{"formula": "ZrWMo2S8", "sg": "P-6m2", "xc": "optB86b-vdW", "DOS within ~0.4 eV of E_F [states/eV per atom]": 0.151}
{"formula": "Ti4Co7Ge6", "sg": "Im-3m", "case": "Zr substituting for Ti, 1 in 8", "xc": "r²SCAN", "DOS within ~0.4 eV of E_F [states/eV per atom]": 0.708}